Simulation summary

formula	system	functional	remark	result
clean Ge(111)-(2×2) with adatoms	neutral Ga atom on Ge's site, 1.66 nm² cell	RPBE//r2SCAN+rVV10	r2SCAN+rVV10 missed its lab check; may include the trapping of the dopant's carrier	segregation energy from the sixth atomic layer to an adatom's place (negative if favourable) -0.20 eV; segregation energy from the sixth atomic layer to the top atomic layer (a site that bears an adatom) (negative if favourable) 0.01 eV; segregation energy from the sixth atomic layer to the top atomic layer (a threefold site) (negative if favourable) 0.23 eV; segregation energy from the sixth atomic layer to the second atomic layer (negative if favourable) 0.41 eV; segregation energy from the sixth atomic layer to the third atomic layer (negative if favourable) -0.14 eV
amorphous Ga-Zn oxide (Ga:Zn = 5:1)	O atom (bonded to 2 Ga and 1 Zn at 1.85 to 1.96 Å), defect-free, quenched sample 4	LAK on r2SCAN geometries	such values missed their lab check; a learned potential made the glass	quadrupole coupling C_Q of ¹⁷O -3.92 MHz